Simulation summary

* polar orthorhombic hafnium oxide (Pca21), pair made of Sr replacing Hf and Sr replacing Hf (SrHf–SrHf), charge -1, spin 1/2, about C1 symmetry, nucleus: Hf with 7 O at 2.04 to 2.22 Å, 2.1 Å from the atom with the most spin: DD-PBE0 on HSE06 geometries (remark: the electron may be partly the host's own) spin density integrated over the atom's Voronoi cell -0.011 electrons
* 4H-SiC (P63mc), interstitial Mo, 4H polytype, charge +3, spin 3/2, about C3v symmetry, nucleus: Mo with 6 C at 2.11 to 2.32 Å and 6 Si at 2.27 to 2.56 Å, part of the defect and with the most spin: r2SCAN on HSE06 geometries (remark: the ground state is unsure) spin density integrated over the atom's Voronoi cell 1.457 electrons